Computed values

r2SCAN run on rutile GeO2 in P42/mnm, #136, point defect Ir_Ge, μ_tot(q = 0) = 1 μB, μ_tot(q = -1) = 0 μB (remark: such energies were too low in their lab check) finished: vertical photoionization energy (electron release from charge -1) = 1.08 eV, vertical emission energy if radiative (hole capture at charge -1) = 1.42 eV
DD-r2SCAN run on hexagonal La2O3 in P-3m1, N on O's site, net spin 0 μB at charge +5 and 1 μB at charge +4 (remark: an unsure charge correction; the host also self-traps holes; such values missed their lab check) finished: vertical photoionization energy (hole release from charge +5) = 2.85 eV
HISS run on Si2N2O in Cmc21, O on N's site, net spin 0 μB at charge -1 and 1 μB at charge -2, in a metastable form at charge -1 (remark: one charge is never the lowest (negative U); such values missed their lab check) finished: vertical photoionization energy (electron release from charge -2) = 2.78 eV, vertical emission energy if radiative (hole capture at charge -2) = 4.65 eV
r2SCAN run on diamond cubic Si in Fd-3m, #227, (Bi_Si + Cl_i) complex, μ_tot(q = +2) = 0 μB, μ_tot(q = +1) = 1 μB (remark: one charge is never the lowest (negative U); the pair isn't bound at some charges; such energies were too low in their lab check) finished: vertical photoionization energy (electron release from charge +1) = 0.56 eV, vertical emission energy if radiative (hole capture at charge +1) = 0.21 eV